Calculated properties

Crystal & Case & Theory & Remark & (+/−) CTL below the CBM [eV] \\
\hline
substitutional chlorine impurity (Cl_O) in low-density (5.24 g cm⁻³) amorphous InGaZnO₄ & in place of an O atom that was bonded to two Ga (1.86, 1.90 Å) and two Zn (2.03, 2.27 Å) & HISS & a learned potential made the glass; not checked against measurements; one site in one model; the ion has left its site, so it's more like an interstitial near a neutral vacancy; a lower form of another sort isn't counted & 0.02 \\